{"compound": "SnSiO4", "space_group": "I-4", "system": "at 2.5 GPa", "method": "PBEsol", "remark": "without LO-TO splitting", "highest zone-center phonon [cm-1]": 938}
{"compound": "ordered Mg₀.₅Cd₀.₂₅Hg₀.₂₅S₀.₅Se₀.₅", "space_group": "Pmm2, orthorhombic", "method": "r2SCAN", "theoretical smallest direct gap [eV]": 1.555}
{"compound": "CaNiCuSi", "space_group": "P-6m2", "method": "r2SCAN", "resistivity from phonons at 300 K (in the basal plane) [μΩ cm]": 7.441, "resistivity from phonons at 300 K (along c) [μΩ cm]": 63.50, "electron-phonon coupling constant λ": 0.275, "electrons' mean free path at 300 K [nm]": 11.52}
{"compound": "Cs₂HgGeSe₄", "space_group": "I-4, tetragonal", "method": "PBEsol", "hole mass (harmonic mean over directions) [m_e]": 0.777, "shear modulus (Hill average) [GPa]": 6.54, "Young's modulus (Hill average) [GPa]": 17.86, "elastic constant C11 [GPa]": 42.46, "elastic constant C12 [GPa]": 26.27, "elastic constant C13 [GPa]": 14.28}
{"compound": "ordered PbS₀.₂₅Se₀.₇₅", "space_group": "P4/mmm, tetragonal", "method": "r2SCAN", "theoretical band gap [eV]": 0.61}
{"compound": "Sc₂SnTe", "space_group": "R3m, rhombohedral", "method": "PBEsol", "lowest optical phonon at the zone centre (negative if imaginary) [cm⁻¹]": 102.3, "resistivity from phonons at 300 K (in the basal plane) [μΩ cm]": 48.06, "resistivity from phonons at 300 K (along c) [μΩ cm]": 47.89, "electron-phonon coupling constant λ": 0.256, "electrons' mean free path at 300 K [nm]": 6.774}
{"compound": "CsKTeBr₄I₂", "space_group": "I-4m2, tetragonal", "method": "LDA", "volume [Å³/atom]": 35.3}
{"compound": "La₃ScO₆", "space_group": "R-3, rhombohedral", "method": "HSE06+BSE", "refractive index at 589 nm with excitons": 2.091}
{"compound": "Ca6SiGeO2", "space_group": "Imm2", "method": "SevenNet-0 (machine-learned potential)", "highest zone-centre vibration of the computed cell [cm⁻¹]": 322.9, "energy of mixing from Ca3SiO and Ca3GeO in the Imma structure [meV/atom]": -2.005}
{"compound": "InAlBP₃", "space_group": "Cm, monoclinic", "method": "AM05", "remark": "doubtful: it includes the strain energy of another functional's geometry", "formation energy [eV/atom]": -0.20}
{"compound": "TiV₂Cr", "space_group": "P4/mmm, tetragonal", "method": "WC", "volume [Å³/atom]": 13.4}
{"compound": "Zn₂Si", "space_group": "Fm-3m, cubic", "method": "PBEsol", "volume [Å³/atom]": 16.4}